DFT results

FeCo5 [P-3m1] by r²SCAN → unscreened Drude ħω_p 7.62 eV, smallest principal value of unscreened ħω_p 7.56 eV, lowest bulk plasmon energy 15.49 eV, localised surface plasmon Q factor (−ε1/ε2) for 633 nm light 0.21, solar-weighted absorptance of an optically thick sample 30 %, visible transmittance T_vis at a film thickness of 10 nm 29 %
Ca2AgAu3 [Cm] by r²SCAN → unscreened Drude ħω_p 4.96 eV, smallest principal value of unscreened ħω_p 4.40 eV, lowest bulk plasmon energy 8.36 eV, localised surface plasmon Q factor (−ε1/ε2) for 633 nm light 0.17, solar-weighted absorptance of an optically thick sample 38 %, visible transmittance T_vis at a film thickness of 10 nm 31 %
NbCuSi [Pnma] by r²SCAN → unscreened Drude ħω_p 2.15 eV, smallest principal value of unscreened ħω_p 1.96 eV, lowest bulk plasmon energy 19.86 eV, solar-weighted absorptance of an optically thick sample 47 %, visible transmittance T_vis at a film thickness of 10 nm 23 %, width of the hyperbolic region 0.00 eV
TiPt5Al [P4/mmm] by r²SCAN → unscreened Drude ħω_p 4.16 eV, smallest principal value of unscreened ħω_p 2.97 eV, lowest bulk plasmon energy 22.38 eV, solar-weighted absorptance of an optically thick sample 40 %, visible transmittance T_vis at a film thickness of 10 nm 9 %, width of the hyperbolic region 0.06 eV
Ti3WC4 [R-3m] by r²SCAN → unscreened Drude ħω_p 4.35 eV, lowest bulk plasmon energy 12.54 eV, solar-weighted absorptance of an optically thick sample 47 %, visible transmittance T_vis at a film thickness of 10 nm 34 %, width of the hyperbolic region 0.00 eV, mean ε2 over 800–2500 nm (interband only, no Drude term) 37
Sr2CaAg9 [R-3m] by r²SCAN → unscreened Drude ħω_p 4.07 eV, smallest principal value of unscreened ħω_p 3.86 eV, lowest bulk plasmon energy 3.47 eV, width of the transparency window above the plasmon 0.00 eV, localised surface plasmon Q factor (−ε1/ε2) for 633 nm light 2.2, solar-weighted absorptance of an optically thick sample 21 %
LiPrSn2 [Cmcm] by r²SCAN → unscreened Drude ħω_p 3.29 eV, smallest principal value of unscreened ħω_p 1.90 eV, lowest bulk plasmon energy 13.20 eV, solar-weighted absorptance of an optically thick sample 44 %, visible transmittance T_vis at a film thickness of 10 nm 26 %, width of the hyperbolic region 0.00 eV
LaZrCu [Cmcm] by r²SCAN → unscreened Drude ħω_p 3.31 eV, smallest principal value of unscreened ħω_p 2.19 eV, lowest bulk plasmon energy 12.35 eV, localised surface plasmon Q factor (−ε1/ε2) for 633 nm light 0.03, solar-weighted absorptance of an optically thick sample 39 %, visible transmittance T_vis at a film thickness of 10 nm 20 %